When a (10-2)-oriented IrPdO<sub>4</sub> surface (#10) is calculated with r2SCAN, the work function is 6.2 eV. We ran r²SCAN+rVV10 on the (023) surface of Sm4AlS2 (Cmcm, No. 63) and found that its work function is 3.1 eV. We ran r2SCAN on a (001)-oriented NiTaB<sub>2</sub> surface (#62) (NSP calculation) and found that its work function is 4.9 eV. When a (001)-oriented RuLa<sub>2</sub> surface (#62) is calculated with r2SCAN, the work function is 2.5 eV. When the (201) surface of Fe2CoB2 (P4/mbm) is calculated with r2SCAN, the work function is 5.1 eV. We ran r2SCAN on the (110) surface of Nb3P (I-4) and found that its work function is 3.5 eV. When a (114)-oriented Pd<sub>5</sub>NaSi<sub>2</sub> surface (#139) is calculated with r2SCAN, the work function is 4.3 eV. We ran r2SCAN on a (010)-oriented OsNiO<sub>4</sub> surface (#65) and found that its work function is 6.0 eV. When a (301)-oriented ReTi<sub>2</sub>B<sub>2</sub> surface (#127) is calculated with r2SCAN, the work function is 4.1 eV. We ran r2SCAN on a (211)-oriented FeB-type TiB surface and found that its work function is 3.8 eV. When the (100) surface of Ca5V3O12 (Pnma) is calculated with r2SCAN, the work function is 3.5 eV. When a (131)-oriented Ni<sub>5</sub>Mn surface (#65) is calculated with r2SCAN, the work function is 4.8 eV. We ran r2SCAN on a (11-20)-oriented Co<sub>5</sub>Ti<sub>4</sub>Mg surface (#166) and found that its work function is 4.3 eV. We ran r2SCAN on the (110) surface of Mn2VAl (Fm-3m) and found that its work function is 4.5 eV. We ran r2SCAN on the (11-28) surface of LaZnSn (P63/mmc) and found that its work function is 3.5 eV. When a (130)-oriented NiTi<sub>3</sub>O surface (#63) (NSP calculation) is calculated with r2SCAN, the work function is 3.8 eV. We ran r2SCAN on a (010)-oriented Zn<sub>2</sub>NiBa surface (#63) (NSP calculation) and found that its work function is 1.9 eV. We ran r2SCAN on the (011) surface of W2CoB2 (Immm) (no spin) and found that its work function is 4.5 eV. When a (100)-oriented half-Heusler PdScSb surface is calculated with r2SCAN, the work function is 3.7 eV. When the (010) surface of Ni4GeB (C2/c) (no spin) is calculated with r2SCAN, the work function is 4.7 eV. We ran r2SCAN on a (010)-oriented AlFe<sub>3</sub>Mn surface (#14) (differently terminated) and found that its work function is 4.6 eV. We ran r2SCAN on the (01-15) surface of Y2Hf2N3 (R-3m) and found that its work function is 2.7 eV. We ran r2SCAN on the (112) surface of ScMn2B2 (I4/mmm) and found that its work function is 4.5 eV. When a (100)-oriented BiAgMg surface (#216) is calculated with r²SCAN+rVV10, the work function is 4.1 eV. We ran r²SCAN+rVV10 on the (11-20) surface of CsTaTe3 (P63/mmc, No. 194) and found that its work function is 4.6 eV. When the (001) surface of Y3Ni3Ga8 (Immm) (no spin) is calculated with r2SCAN, the work function is 3.6 eV. When a (221)-oriented PtTi<sub>6</sub>Sb surface (#200) is calculated with r2SCAN, the work function is 3.5 eV. When the (001) surface of BaPd3P2 (C2/m) is calculated with r2SCAN, the work function is 1.7 eV. When the (10-11) surface of Y2MnRu3 (P63/mmc) is calculated with r2SCAN, the work function is 3.1 eV. When the (111) surface of SrPd2Sb2 (P4/nmm) is calculated with r2SCAN, the work function is 4.0 eV. When a (01-12)-oriented Al<sub>4</sub>Co<sub>2</sub>Mn surface (#166) is calculated with r2SCAN, the work function is 4.2 eV. When a (011) slab of anilite (Cu<sub>7</sub>S<sub>4</sub>) is calculated with r²SCAN+rVV10, the work function is 5.0 eV.